{"formula": "BiCs6FTe", "sg": "F-43m, no. 216", "xc": "DFT-r2SCAN", "net magnetization [μ_B/atom]": 0.00}
{"formula": "LiO5V4", "sg": "P-1, no. 2", "xc": "DFT-r2SCAN", "net magnetization [μ_B/atom]": 0.01}
{"formula": "BaGe2P2", "sg": "P42mc", "xc": "DFT-r2SCAN", "net magnetization [μ_B/atom]": 0.00}
{"formula": "CoK2O2", "sg": "Pnma, no. 62", "xc": "DFT-r2SCAN", "net magnetization [μ_B/atom]": 0.00}